| formula | space group | system | functional | remark | formation energy E_f [eV] |
|---|---|---|---|---|---|
| Ru2PtAl3 | Cmmm | neutral N interstitial, 24-atom cell, from the pure elements | PET-OMat-S (machine-learned potential) | - | 1.70 |
| Na2CdSnCl6 | R3 | neutral Cu at an interstitial site (Cu_i), pure-element reservoirs, 30-atom supercell | HSE06 | doubtful: it includes the strain energy of another functional's geometry | 2.00 |
| SrNbO3 | R-3c | neutral Sr vacancy (V_Sr), pure-element reservoirs, 40-atom supercell | GGA-PBEsol | doubtful | 2.04 |
| ordered HfSe1.5Te0.5 | Cm | neutral Hf vacancy (V_Hf) (next to 6 Se), pure-element reservoirs, 36-atom supercell | rVV10 | - | 5.47 |
| NbTeBr3 | P2/c | neutral Cu interstitial, 40-atom cell, from the pure elements | rVV10 | - | 0.80 |
| ordered CdSe0.2Te0.8 | I-4m2 | neutral Cd self-interstitial (Cd_i), pure-element reservoirs, 30-atom supercell | AM05 | doubtful: it includes the strain energy of another functional's geometry | 1.62 |
| NbPd14Al | P4/mmm | neutral Nb on the Pd site (Nb_Pd) (site 1 of 5), pure-element reservoirs, 32-atom supercell | GGA-PBEsol | - | -2.31 |
| Ra2LuSbO6 | Fm-3m | neutral Lu self-interstitial (Lu_i), pure-element reservoirs, 30-atom supercell | r²SCAN | - | 8.11 |
| CdZn2S3 | R3m | neutral S self-interstitial (S_i), pure-element reservoirs, 24-atom supercell | HSE06 | doubtful: it includes the strain energy of another functional's geometry | 2.05 |
| ZnCrAlS4 | Imma | neutral Al-on-Zn antisite, 28-atom cell, from the pure elements | r²SCAN | - | 0.05 |
| SrLaAuIn | F-43m | neutral Sr vacancy, 32-atom cell, from the pure elements | r²SCAN | - | 2.30 |
| W2V2S5Se3 | P3m1 | neutral F at an interstitial site (F_i), pure-element reservoirs, 36-atom supercell | optB88-vdW | doubtful: it includes the strain energy of another functional's geometry | -1.64 |
| In4Al4As3Sb5 | Cm | neutral Al vacancy (V_Al) (next to 2 As and 2 Sb), pure-element reservoirs, 32-atom supercell | r²SCAN | - | 3.15 |
| Ba2Sr2Cu | P4/mmm | neutral Ba vacancy (V_Ba) (12-fold site), pure-element reservoirs, 30-atom supercell | HSE06 | doubtful: it includes the strain energy of another functional's geometry | 0.79 |
| SrMg2Sn4 | P-1 | neutral Mg vacancy (V_Mg), pure-element reservoirs, 28-atom supercell | r2SCAN+SOC | doubtful: it includes the strain energy of another functional's geometry | 0.48 |
| Ga6NP3As2 | P1 | neutral N on the P site (N_P) (site 2 of 3), pure-element reservoirs, 24-atom supercell | r2SCAN+D3(BJ) | - | 1.39 |
| Ti2NbZn | P4/mmm | neutral Nb vacancy (V_Nb), pure-element reservoirs, 32-atom supercell | PET-OMat-S (machine-learned potential) | - | 1.79 |
| LaPtAs | P63/mmc | neutral B at an interstitial site (B_i), pure-element reservoirs, 24-atom supercell | OFR2 | doubtful: it includes the strain energy of another functional's geometry | 1.82 |
| In3PAs2 | P21 | neutral In vacancy (V_In) (site 2 of 3), pure-element reservoirs, 24-atom supercell | HSE06 | doubtful: it includes the strain energy of another functional's geometry | 4.80 |
| Sc6As3SeS2 | C2/m | neutral Sc on the As site (Sc_As) (site 2 of 2), pure-element reservoirs, 36-atom supercell | r²SCAN | - | 5.93 |
| Zr2Ti2CrN5 | R3m | neutral Zr-on-Cr antisite, 40-atom cell, from the pure elements | r2SCAN+rVV10 | - | -1.95 |
| ordered PtS0.5Se1.5 | - | neutral Se vacancy (V_Se) (site 6 of 6) in a sheet, pure-element reservoirs, 36-atom supercell | TM | doubtful: it includes the strain energy of another functional's geometry | 2.19 |
| ZrPdSi | Pnma | neutral Zr vacancy (V_Zr), pure-element reservoirs, 24-atom supercell | r²SCAN | - | 4.34 |
| Ba2Bi | I4/mmm | neutral Bi vacancy (V_Bi), supercell size: 30 atoms, chemical potential limit: Bi-rich | rev-vdW-DF2 | doubtful: it includes the strain energy of another functional's geometry | 3.35 |
| Ta4Al2CN | P-3m1 | neutral N interstitial, 32-atom cell, from the pure elements | GGA-PBEsol | - | -1.35 |
| Ca2RhIn3 | P63/mmc | neutral Ca vacancy (V_Ca), pure-element reservoirs, 36-atom supercell | HSE06 | doubtful: it includes the strain energy of another functional's geometry | 2.23 |
| La2Ir4AsP3 | P-4m2 | neutral Ir self-interstitial (Ir_i), pure-element reservoirs, 30-atom supercell | r²SCAN | doubtful: the cell, or its vacuum, may be too small for this result | 2.69 |
| Zr2TaSe6 | - | neutral Ta vacancy in a sheet, 36-atom cell, from the pure elements | HSE06 | doubtful: it includes the strain energy of another functional's geometry | 3.72 |
| Be3CdZn3S7 | R3m | neutral S vacancy (site 6 of 7), 42-atom cell, from the pure elements | r2SCAN+D4 | - | 1.49 |
| Sc2In2S | R-3m | neutral O at an interstitial site (O_i), pure-element reservoirs, 35-atom supercell | GGA-PBEsol | - | -3.67 |
| MoPt9Cu2 | P4/mmm | neutral Pt vacancy (site 1 of 4), 48-atom cell, from the pure elements | GGA-PBEsol | - | 1.63 |
| NbNi2Al | P63/mmc | neutral Ni-on-Nb antisite, 32-atom cell, from the pure elements | HSE06 | doubtful: it includes the strain energy of another functional's geometry | 2.05 |